When near-interfacial V_O defect with one H atom added, a-HfO2 on a-In3GaZn2O8 (z = 1.2 Å into amorphous In3GaZn2O8, with z = 0 at interface 1) is calculated with TASK (remark: one site in one model; the glass itself may hold the carrier; the passivant doesn't stay bonded at the defect; the same calculation in HSE06 missed its lab check), the thermodynamic charge-state transition energy (+2/+1) measured from the valence band top of amorphous In3GaZn2O8 is 0.68 eV. We ran HISS on Ir on Si's site in α-quartz SiO2 (space group P3221) (net spin 2 μB at charge +1 and 3 μB at charge 0, in a metastable form at charge +1) (remark: such values missed their lab check) and found that its photoluminescence linewidth at 0 K for recombination of a conduction-band electron with the defect in charge state +1 is 0.58 eV and its emission FWHM at 0 K for hole capture in charge state 0 is 0.58 eV. We ran r2SCAN on HSE06 geometries on O_i in ordered Hf0.5Zr0.5O2 (space group Pc, no. 7) (polar orthorhombic phase, Hf and Zr in alternate (001) planes, charge -1, spin 1/2, about C1 symmetry, nucleus: O with 1 O at 2.00 Å, 2 Hf at 2.07 to 2.44 Å and 2 Zr at 2.11 to 2.87 Å, part of the defect and with the most spin) (remark: this charge is never the stable one; in a test radical the isotropic part was over 25% off the all-electron value) and found that its Fermi contact hyperfine coupling a_iso of ¹⁷O is -88.8 MHz and its b(¹⁷O) in A∥ = a + 2b is -85.2 MHz. We ran rev-vdW-DF2 on the reaction Mo(cyclo[CCHCHCHCHCH])* → Mo* + cyclo[CCHCHCHCHCH]* on Mo(321) precovered with 7.2 C per nm² (cell cross-section 1.11 nm^2) (remark: this method missed its lab check on clean surfaces' barriers; the barrier may be far too high, as the path may not begin at the reactant's lowest pose; the surface itself rearranges) and found that its change in transition-state energy from the clean surface, with both energies relative to the gas is -0.18 eV. When a shorted capacitor of wurtzite Al0.67Sc0.33N (0001) between Ti-ended TiN(111) electrodes (8 cation planes thick, ordered alloy with zigzag chains of the rarer cation, rock-salt TiN strained to fit the film, abrupt single-domain model, with 1/3 N removed for each outermost cation at its top interface, polarized toward the top interface, planes counted from the interface that the polarization points away from) is calculated with r2SCAN+rVV10 (remark: not checked against measurements; the electrode is strained by up to 5.6%), the average atoms-in-molecules (AIM) charge per cation in cation layer 1 is 2.14 e, the average atoms-in-molecules (AIM) charge per cation in cation layer 2 is 2.23 e, the average atoms-in-molecules (AIM) charge per cation in cation layer 3 is 2.23 e, the average atoms-in-molecules (AIM) charge per cation in cation layer 4 is 2.23 e, the average atoms-in-molecules (AIM) charge per cation in cation layer 5 is 2.23 e and the average atoms-in-molecules (AIM) charge per cation in cation layer 6 is 2.23 e. We ran DD-PBE0 on HSE06 geometries on Va_Ga in ZB GaAs (charge -2, spin 1/2, about C3v symmetry, nucleus: Ga with 4 As at 2.45 to 2.46 Å, 4.73 Å from the atom with the most spin, mean of 3 alike) (remark: sensitive to the k-mesh) and found that its ∫(ρ↑ − ρ↓) dV over the atom's Voronoi cell is -0.001 electrons. We ran RPBE//r2SCAN+rVV10 on the reaction BH2* → BH* + H* (decomposition of an adsorbed fragment; the group's H moves to a surface Si atom that is three or more bonds from its site, and its B atom bonds to a surface Si atom that is two bonds from its site) at the two atoms of one dimer (Si-BH2 and Si-H) on Si(001)-(2×1), otherwise clean, 1 subsurface Ge atom under the site (periodic surface cell, 2.36 nm²) (remark: r2SCAN+rVV10 missed its lab check on barriers; a spin crossing wasn't calculated; a structure isn't fully relaxed; the path was followed in a higher electronic state; the surface rearranged as it relaxed) and found that its E_act is 1.91 eV and its reverse activation energy is 2.19 eV. When the reaction [VO2(H2O)4]⁺ + C2H2O4 ⇌ [VO(C2HO4)(OH)(H2O)2]⁺ + 2 H2O in water (ligand, in any protonation state: oxalate) is calculated with ωB97M-V/C-PCM//B3LYP-D4 with no outer waters (remark: not checked against measurements, and ωB97M-V/SMD's mean absolute error on binding constants is 8.1 log units), the log K at 25 °C is -2.3. We ran ωB97M-V//ωB97X-D3(BJ) on gaseous CuCp(NCMe) (name: (acetonitrile)(cyclopentadienyl)copper) and found that its cation relaxation energy (E_relaxed − E_neutral geometry) is -0.09 eV. We ran LAK on r2SCAN geometries on the O atom (of those within 4 Å) whose 1s level changes most at an O vacancy holding one H (charge +1) in amorphous InGaZnO4 (cooled at 270 K/ps) (remark: such values missed their lab check; a learned potential made the glass; some sites include a lasting rearrangement of the glass) and found that its mean magnitude of the ¹⁷O quadrupolar coupling constant C_Q over 24 sites is 3.69 MHz, its minimum absolute nuclear quadrupole coupling constant C_Q of oxygen-17 among 24 sites is 0.79 MHz, its upper end of the range of ¹⁷O C_Q magnitudes across 24 sites is 6.32 MHz, its 1σ width of the distribution of oxygen-17 quadrupolar coupling (C_Q) magnitudes over 24 sites is 1.53 MHz, its average magnitude of C_Q = e²qQ/h for ¹⁷O over the 3 sites with a bonding environment of 1 Ga and 2 Zn is 3.65 MHz and its average magnitude of C_Q = e²qQ/h for ¹⁷O over the 3 sites with a bonding environment of 2 In and 1 Ga is 5.34 MHz. We ran rev-vdW-DF2 on adsorbed MoO2Cl2 on bare Ti(0001) (0.84 intact molecules per nm²) (remark: the same calculation in r2SCAN+rVV10 missed its lab check; the program warned about an electronic state; partly dissociated, with a bond stretched by over 18%) and found that its E_ads (negative for stable adsorption) is -9.36 eV. We ran rev-vdW-DF2//r2SCAN+rVV10 on the reaction SiH4(g) → SiH3* + H* (dissociative adsorption; SiH3 goes to the C atom and H to the Si atom) at two bonded surface atoms (bare Si and bare C) on otherwise H-terminated 4H-SiC(11-20) (periodic surface cell, 1.07 nm²) (remark: r2SCAN+rVV10 missed its lab check on barriers) and found that its activation energy from the adsorbed state is 0.18 eV, its saddle-point energy relative to the separated reactants is -0.17 eV, its reverse activation energy is 2.37 eV and its ΔE‡_overall, largest rise from any state to a subsequent one is 0.18 eV. We ran PBE0-D3(BJ)//ωB97X-D3(BJ) on the product complex of the gas-phase ligand exchange AlF3 + SiH2Cl2 → AlClF2 + SiH2ClF (singlet) (remark: not checked against measurements) and found that its ΔH(298 K) relative to separated reactants is -84.8 kJ mol⁻¹. We ran B2GP-PLYP-D3(BJ)//ωB97X-D3(BJ) on the gas-phase dissociation MoO2F2 → MoO2F + F (remark: not checked against measurements) and found that its ΔE_diss(0 K) is 5.69 eV. When the gas-phase reaction ZnCl(acac) → Zn(acac) + Cl (acac: acetylacetonato) is calculated with PBE0-D3(BJ), the length of the Zn-Cl bond to the dissociating ligand before dissociation is 2.101 Å, the Wiberg-Mayer bond order to the leaving group (total) is 0.48, the relaxed bond force constant k_relaxed for the bond that dissociates is 237 N/m, the Bader fragment charge of the leaving ligand before dissociation is -0.61 e and the electronic dissociation energy to frozen fragments is 452 kJ mol⁻¹. We ran r2SCAN on an O atom (bonded to 3 In; 1.91 Å from the defect) at interstitial H (charge +1; as a hydroxyl; nearest metals In at 2.9 Å, In at 2.9 Å, In at 2.9 Å, In at 3.1 Å and In at 3.1 Å) in non-crystalline In2O3 (remark: not checked against measurements; a learned potential made the glass; without the cell's charged background, about 0.2 eV higher per unit of positive charge; with the core hole its sign may differ) and found that its ΔEB(O 1s, initial state) with respect to the pristine-film O average is 0.22 eV and its defect-induced initial-state shift in the O 1s binding energy of the same atom is 0.33 eV. When a lone W adatom on W(110) capped with one pseudomorphic Mo monolayer is calculated with transition-state theory on RPBE with r2SCAN+rVV10's prefactor (remark: not checked against measurements; the added element's arrangement is assumed), the adatom hop rate per path along the easy diffusion direction at 25 °C is 1.3 s⁻¹, the adatom hop rate per path along the easy diffusion direction at 100 °C is 350 s⁻¹, the adatom hop rate per path along the easy diffusion direction at 250 °C is 200000 s⁻¹ and the adatom hop rate per path along the easy diffusion direction at 400 °C is 6.8e+06 s⁻¹. We ran r2SCAN on wurtzite GaN with hafnium substituted on 12.5% of cation sites and a compensating cation-vacancy concentration of 4.17% of cation sites (cell relaxed to zero stress, single Ga40Hf6N48 SQS, all units switched together via the layered hexagonal phase) (remark: the same calculation in r2SCAN+rVV10 missed its lab check; real films switch at far lower fields) and found that its intrinsic coercive field for forward switching, from the steepest slope of the energy path is 26.9 MV/cm and its intrinsic coercive field from the maximum slope of the switching path, backward is 28.0 MV/cm. When Al_6 on unpassivated Ge(100) p(2×2) (buckled-dimer reconstruction) (most stable structure that is 3D or stands on the surface) is calculated with r2SCAN+rVV10 (remark: an atom lies within the surface), the closest Al···Al contact within the cluster is 2.58 Å, the shortest interatomic distance to Ge in the surface is 2.51 Å, the net Hirshfeld spin moment of the cluster is 0.0 μB and the adhesion energy relative to the free cluster frozen in its supported geometry (positive = bound) is 9.51 eV. We ran DD-RSH-CAM on Ta on Si's site in α-Si3N4 (space group P31c) (on the 6c site with 4 N neighbours at a mean 1.74 Å) (remark: this method missed its lab check on levels) and found that its 0–0 transition energy for hole capture starting from charge state 0 is 4.02 eV, its Franck-Condon shift dFC for capture of a hole by a center of charge 0 is 0.70 eV, its mean phonon energy ħω for hole capture at q = 0 is 114 meV, its lower-bound Huang-Rhys factor for capture of a hole by the defect with charge 0 is 6.1, its classical energy barrier for hole capture by multiphonon emission at charge 0 is 3.96 eV and its peak photon energy emitted if hole capture by the 0 charge state is radiative is 3.32 eV. We ran RPBE + harmonic transition-state theory on rescaled r2SCAN geometries and vibrations on interstitial F diffusion in Pd2 Si1 (space group P-62m, no. 189) (slowest diffusion direction, parallel to the (001) plane) (remark: not checked against measurements) and found that its common logarithm of the diffusion constant in m² s⁻¹ at 100 °C is -32.7, its common logarithm of the diffusion constant in m² s⁻¹ at 400 °C is -21.2, its common logarithm of the diffusion constant in m² s⁻¹ at 800 °C is -15.8, its Arrhenius activation energy Ea of diffusion at 400 °C is 1.92 eV and its common logarithm of the diffusion frequency factor D₀ in m²/s at 400 °C is -6.8. When the cell's unreacted Si-H bonds (8, held in place) around the step SiH2Cl* → SiH* + HCl(g) (at two bonded surface atoms (Ge-SiH2Cl and Ge-H)) on Si(110) slab with H atoms on the remaining surface sites (supercell cross-section 1.3 nm²) is calculated with PBEsol Born charges (remark: not checked against measurements; rough, from few k-points), the total integrated IR intensity of their stretching bands before the step (out-of-plane polarization) is 44 km/mol. We ran LAK ΔSCF on r2SCAN geometries on the O atom (of those within 4 Å) whose 1s level changes most at interstitial H (charge -1) in a-InGaZnO (In:Ga:Zn = 1:3:6) (remark: not checked against measurements; a learned potential made the glass; some sites include a lasting rearrangement of the glass; most sites probably have a lower form) and found that its 1σ scatter in ΔEB(O 1s) over 16 sites is 0.52 eV. We ran HSE06 on r2SCAN+rVV10 geometries on wurtzite GaN with Sc on 41.7% of the cation sites ((0001) film at -2% biaxial strain, one quasi-random Ga28Sc20N48 cell, uniform polarization reversal through the layered hexagonal structure) (remark: not checked against measurements) and found that its energy barrier for polarization reversal is 396.3 meV per formula unit.